Simulation summary

Mn₅NiO₈ (R3̄m) by GGA-PBEsol (remark: not the ground state; doubtful: the cells may be in different spin or electronic states, so their differences needn't come from the stated change) => average volume per atom 10.1 A^3/atom